{"formula": "murdochite-type Ni6MnO8", "xc": "r²SCAN+U shifted to the HSE06 gap", "RI (long-wavelength limit)": 2.23, "ε∞": 4.97, "index of refraction n for 589 nm light": 2.32, "Abbe no.": 19, "photon energy hν at the 1 per micron onset of direct absorption [eV]": 3.70, "calculated absorption onset relative to the band gap [eV]": 0.29}
{"formula": "InCr(BF4)F2", "sg": "P1", "xc": "r²SCAN+U shifted to the HSE06 gap", "RI (long-wavelength limit)": 1.56, "ε∞": 2.44, "index of refraction n for 589 nm light": 1.59, "long-wavelength birefringence": 0.120, "double refraction for 589 nm light": 0.146, "Abbe no.": 23}
{"formula": "C16H16N2O2Pd", "sg": "P2_1/c", "xc": "r²SCAN+rVV10 shifted to the HSE06 gap", "RI (long-wavelength limit)": 1.97, "ε∞": 3.87, "index of refraction n for 589 nm light": 2.09, "long-wavelength birefringence": 0.571, "double refraction for 589 nm light": 0.746, "Abbe no.": 8.7}
{"formula": "Na2Ni2PtO6", "sg": "C2/m", "xc": "r²SCAN+U shifted to the HSE06 gap", "RI (long-wavelength limit)": 2.31, "ε∞": 5.32, "index of refraction n for 589 nm light": 2.78, "long-wavelength birefringence": 0.497, "double refraction for 589 nm light": 1.059, "photon energy hν at the 1 per micron onset of direct absorption [eV]": 2.14}